Task: estimate the r2SCAN meta-GGA result for PtIn8O8 (Fm-3m) (at 300 K).
Answer: upper cut-off frequency enclosing 50% of the integrated spectral thermal conductivity κ(ω) 44 cm⁻¹ and upper cut-off frequency enclosing 90% of the integrated spectral thermal conductivity κ(ω) 107 cm⁻¹

Q: What does r2SCAN meta-GGA give for AlVO₄ (#2) (at 300 K)?
A: The upper cut-off frequency enclosing 50% of the integrated spectral thermal conductivity κ(ω) is 69 cm⁻¹ and the upper cut-off frequency enclosing 90% of the integrated spectral thermal conductivity κ(ω) is 197 cm⁻¹.

Q: What does r2SCAN meta-GGA give for CdGaAsS (#160) (at 300 K)?
A: The upper cut-off frequency enclosing 50% of the integrated spectral thermal conductivity κ(ω) is 45 cm⁻¹ and the upper cut-off frequency enclosing 90% of the integrated spectral thermal conductivity κ(ω) is 101 cm⁻¹.

Q: What does r2SCAN+U give for Mg₃Mn₂O₈ (#64) (at 600 K)?
A: The upper cut-off frequency enclosing 50% of the integrated spectral thermal conductivity κ(ω) is 84 cm⁻¹ and the upper cut-off frequency enclosing 90% of the integrated spectral thermal conductivity κ(ω) is 213 cm⁻¹.

Task: estimate the r2SCAN+rVV10 result for Cu₂MnSnTe₂Se₂ (#5) (at 300 K).
Answer: upper cut-off frequency enclosing 50% of the integrated spectral thermal conductivity κ(ω) 29 cm⁻¹ and upper cut-off frequency enclosing 90% of the integrated spectral thermal conductivity κ(ω) 71 cm⁻¹

Task: estimate the r2SCAN+rVV10 result for In₇S₁₀ (#155) (at 600 K).
Answer: upper cut-off frequency enclosing 50% of the integrated spectral thermal conductivity κ(ω) 21 cm⁻¹ and upper cut-off frequency enclosing 90% of the integrated spectral thermal conductivity κ(ω) 38 cm⁻¹

Q: What does r2SCAN meta-GGA give for SrCaO₂ (#166) (at 300 K)?
A: The upper cut-off frequency enclosing 50% of the integrated spectral thermal conductivity κ(ω) is 85 cm⁻¹ and the upper cut-off frequency enclosing 90% of the integrated spectral thermal conductivity κ(ω) is 236 cm⁻¹.

Task: estimate the r2SCAN+U result for Ca₂MnWO₆ (#146) (at 600 K).
Answer: upper cut-off frequency enclosing 50% of the integrated spectral thermal conductivity κ(ω) 61 cm⁻¹ and upper cut-off frequency enclosing 90% of the integrated spectral thermal conductivity κ(ω) 191 cm⁻¹